Crystal & Symmetry & Case & Method & Remark & Result \\
\hline
(10-11)-oriented Sc4Ir3Zn surface & No. 166 & terminated by half a plane of Zn over Sc & r2SCAN & - & shift of the outer Zn atoms toward the vacuum, relative to the slab midplane 0.02 angstrom \\
Bi2MnS4 & C2/m & (001) surface, ending in S over Bi, from the bulk band edges & HSE06 & - & EA 3.40 eV \\
Cs3Tb2DyS6 & No. 12 & vanadium-for-dysprosium substitution & r2SCAN+rVV10 with HSE06 band edges & - & E_ZPL (hole capture, initial charge -1) 1.97 eV; Franck–Condon relaxation energy on hole trapping by the -1 charge state 0.50 eV; average vibrational quantum for hole capture by a center of charge -1 29 meV; Huang–Rhys factor (lower bound) for hole capture in the -1 charge state 17.2; ΔEb (classical, nonradiative hole capture, q = -1) 1.10 eV; emission maximum assuming radiative hole capture by a center of charge -1 1.47 eV \\
(100)-oriented HgCd3Se4 surface & No. 215 & terminated by Cd (out of HgCd) over 2 Se, from the bulk band edges & r2SCAN+rVV10 & - & EA 4.99 eV \\
YCo4B4 & P42/nmc & (100) surface, ending in B over half a plane of Co and YCo2B2 & r2SCAN & - & isotropic surface stress f (tensile positive) 1.1 N/m \\
wurtzite GaN & No. 186 & vacancy–silicon defect pair (VN–SiGa) & r2SCAN & Si_Ga–v_N(+4) may not be converged & E_bind for Si_{Ga}⁺¹ + v_{N}⁺³ ⇌ (Si_{Ga}-v_{N})⁺⁴ (positive if bound) -1.53 eV \\
Sc2Se3 & No. 70 & cobalt-for-scandium substitution (CoSc), site 16g at 0.12 0.12 0.04 & r2SCAN with HSE06 band edges & - & (0/-1) defect level above the top of the valence band 0.61 eV; (0/-1) defect level below the bottom of the conduction band 0.85 eV; (-1/-2) defect level above the top of the valence band 1.16 eV; (-1/-2) defect level below the bottom of the conduction band 0.30 eV \\
K2SrP4O12 & No. 82 & potassium self-interstitial (K_{i}), in the growth that favours it most & r2SCAN with HSE06 band edges & further charges may be stable & energy of formation for net charge +1 with the electron chemical potential at the VBM -3.77 eV \\
Ba4MgSi2N6 & No. 70 & interstitial hydrogen (H_{i}), in the growth that favours it most & r2SCAN with HSE06 band edges & - & energy of formation for net charge +1 with the electron chemical potential at the VBM -0.61 eV; energy of formation for net charge -1 with the electron chemical potential at the VBM 2.31 eV \\
open-framework Si (Si24) & Cmcm & N on Si's site, site 8f at 0 0.03 0.09, in the growth that favours it most & r2SCAN with HSE06 band edges & - & energy of formation for net charge +1 with the electron chemical potential at the VBM 3.04 eV; energy of formation for net charge 0 with the electron chemical potential at the VBM 3.69 eV; energy of formation for net charge -1 with the electron chemical potential at the VBM 4.38 eV \\
gamma-InSe & No. 160 & missing selenium atom (VSe), site 3a at 0 0 0.49 & r2SCAN+rVV10 with HSE06 band edges & - & (0/-1) defect level above the top of the valence band 1.12 eV; (0/-1) defect level below the bottom of the conduction band 0.03 eV \\
(11-3)-oriented Y6OsI10 surface & No. 2 & terminated by 4 I (out of Y4OsI10) over Y, Y4OsI6 (out of Y4OsI10) and Y & r2SCAN+rVV10 & - & isotropic surface stress f (tensile positive) 0.0 N/m \\
(101)-oriented CrP surface & No. 62 & terminated by P over CrP & r2SCAN & - & isotropic surface stress f (tensile positive) 1.2 N/m \\
Zr5AlPb2 & No. 140 & neutral missing aluminum atom (VAl), Al-rich & r2SCAN & - & ΔEf without atomic relaxation 3.74 eV; Δμ_tot 3.5 μB \\
Ag2GeO3 & No. 19 & arsenic-for-germanium substitution (AsGe) & r2SCAN with HSE06 band edges & - & (+1/0) defect level above the top of the valence band 1.23 eV; (+1/0) defect level below the bottom of the conduction band 0.08 eV \\
(101)-oriented CaZn2In surface & No. 51 & terminated by half a plane of Zn over In and, on the other side, terminated by half a plane of Zn over Ca & r2SCAN & - & surface energy γ̄ (mean of top and bottom surfaces) 0.96 J/m²; isotropic part of the mean tensile surface stress 0.8 N/m \\